Within DFT (LDA), ordered Cd$_{0.5}$Zn$_{0.5}$Se(11$\bar{2}$0) in P3m1 (6.2 Å thick film) is found to have a surface energy per unit area of 0.42 J/m².
RuRhCo$_{2}$(1 1 0) in P4/mmm (7.4 Å thick film) was studied in optB88-vdW, where its average DOS within approximately ±0.2 eV of the Fermi level equals 1.718 states/eV per atom, its spin polarization near the Fermi level equals -24.19 % and its highest spin magnetic moment among all atomic sites equals 1.505 Bohr magnetons.
Within PBEsol+D3(BJ), CsK$_{2}$RbI$_{2}$Br$_{2}$ in I$\bar{4}$m2 is found to have a calculated energy gap of 3.85 eV.
VCoNiSi$_{3}$ in R3m was studied in DFT (PBE) (remark: doubtful), where its harmonic mean of the directional hole effective masses equals 1.512 m_0.
Experimentally, LiNiO2 (layered, R-3m) has a density of 4.8 g/cm³ (theoretical (crystallographic) density). lithium nickel oxide in I4$_{1}$/amd was studied in DFT (PBE), where its cell parameter a equals 4.005 angstrom, its lattice parameter c equals 8.346 angstrom, its calculated density equals 4.844 g/cc, its mean nearest-neighbour distance equals 1.923 angstrom and its minimum distance between any two atoms equals 1.893 angstrom.
P substituting for C (next to 3 Si) in NbSiC2 in P3m1 (1 in 16) was studied in DFT (PBE), where its average DOS within approximately ±0.4 eV of the Fermi level equals 0.295 states/eV per atom.
Al$_{2}$GaBAs$_{4}$ in P$\bar{4}$2m was studied in HSE06@PBE, where its calculated energy gap equals 1.18 eV.
Within PBE0, neutral S on the Mo site (S$_{Mo}$) in 2H-molybdenum disulfide (24-atom simulation cell, +1% equibiaxial strain parallel to (0001)) is found to have a calculated occupied-unoccupied gap of 1.150 eV.
A neutral O monovacancy (V$_{O}$) (next to 1 Si) in Mg$_{4}$SnSiO$_{8}$ in F$\bar{4}$3m (28-atom supercell, elemental reference states) was studied in DFT (r2SCAN), where its formation energy E$_{f}$ equals 6.69 eV.
Within MACE-MPA-0 (machine-learned potential), ordered InP$_{0.8}$As$_{0.2}$ in Imm2 is found to have an atomic volume of 27.2 Å³/atom.
Within DFT (LDA), alpha-MoSi2 in I4/mmm is found to have an average DOS within approximately ±0.2 eV of the Fermi level of 0.085 states/eV per atom.
Within DFT (r2SCAN), carbon(1 1 1) in Fd$\bar{3}$m (hydrogen-terminated film, 4.1 Å thick) is found to have an E$_{vac}$ − E$_{VBM}$ of 4.19 eV.
Within DFT (PBEsol), ordered Hf$_{0.5}$Zr$_{0.5}$O$_{2}$ in P2$_{1}$/c is found to have a minimum distance between any two atoms of 2.081 angstrom.
The (110) surface of SnSiO4 in C2221 (15.8 Å film) was studied in PBE0@PBE, where its calculated energy gap equals 5.04 eV.
1T-SnSe2 in P-3m1 was studied in rev-vdW-DF2, where its harmonic mean of the directional hole effective masses equals 0.587 m_0.
Within hybrid DFT (HSE06), Ga$_{2}$AlNAs$_{2}$(0 1 0) in Imm2 (3.8 Å thick film) is found to have a calculated energy gap of 1.52 eV.
Al3GaAs4 in Pm-3m was studied in DFT (PBE) (remark: doubtful: it includes the strain energy of another functional's geometry), where its AlAs–GaAs mixing energy (Fm$\bar{3}$m endmembers as reference) equals 3.005 meV/atom.
PtCu$_{3}$ in Pm$\bar{3}$m was studied in DFT (PBEsol), where its average DOS within approximately ±0.2 eV of the Fermi level equals 0.453 states/eV per atom.
Within DFT (PBE), Na2LiSn in P63/mmc is found to have a bulk modulus of 18 GPa.
dinickel boride(1 0 1) in I4/mcm (6.4 Å thick film) was studied in DFT (PBE), where its average DOS within approximately ±0.2 eV of the Fermi level equals 0.651 states/eV per atom.
Within DFT (PBE), a P-for-Ge substitution (P$_{Ge}$) (site 3 of 5) in ordered Sn$_{0.5}$Ge$_{0.5}$ in Imm2 (substituted fraction x = 1/15) (remark: doubtful: it relaxed to a cell whose proportions differ from the given one's by over 8%) is found to have an average DOS within approximately ±0.4 eV of the Fermi level of 0.171 states/eV per atom.
The (0001) surface of Sn in P63/mmc (7.7 Å film, hydrogen-capped) was studied in PBE+D3(BJ), where its EA equals 4.41 eV.
The (11-20) surface of MgZnO2 in R3m (6.5 Å film) was studied in DFT (PBEsol), where its E$_{vac}$ − E$_{VBM}$ equals 5.58 eV.
Within DFT (PBEsol), SnPtTe$_{4}$(1 0 0) in C2/m (5.5 Å thick film) is found to have an EA of 4.90 eV.
A free-standing 2D crystal of MoSSe in P6$_{3}$mc (1-layer-thick film) was studied in AM05, where its calculated direct band gap equals 1.688 eV.
Neutral interstitial Hf (Hf$_{i}$) in ordered Hf$_{0.5}$Ti$_{0.5}$Si in P2$_{1}$/m (32 atoms per supercell) was studied in DFT (PBE), where its maximum host-atom displacement Δr$_{max}$ equals 2.979 angstrom.
Within DFT (PBEsol), FePtSi$_{2}$ in P2$_{1}$ (remark: without LO-TO splitting) is found to have a top zone-centre optical mode of 387 cm^-1.
Within DFT (PBEsol), a (111) thin film of NbCd$_{3}$ (approximately 12 Å thick, with Zn on the outermost Cd sites) is found to have a work function φ of 3.90 eV.
Within DFT (LDA), RhNiAl2 in P4/mmm is found to have an average DOS within approximately ±0.2 eV of the Fermi level of 0.413 states/eV per atom and an average v$_{F}$ of 4.864 10⁵ m/s.
As measured, NiO (Fm-3m) has a work function of 6.3 eV (photoemission spectroscopy). Within RPBE, the (101) surface of NiO in P42/mmc (12.1 Å film) is found to have a work function φ of 4.83 eV.
Within MS2, a free-standing 2D crystal of ordered AlSe$_{0.5}$S$_{0.5}$ in R3m (3-layer slab) is found to have an E$_{vac}$ − E$_{VBM}$ of 5.96 eV.
Si4GeC3 in P1 was studied in DFT (PBEsol), where its calculated density equals 3.444 g/cc, its mean nearest-neighbour distance equals 1.845 angstrom, its cell parameter a equals 5.073 angstrom, its unit-cell parameter b equals 6.256 angstrom, its lattice parameter c equals 11.07 angstrom and its average distance d$_{avg}$ from Ge to the 4 nearest atoms equals 2.120 angstrom.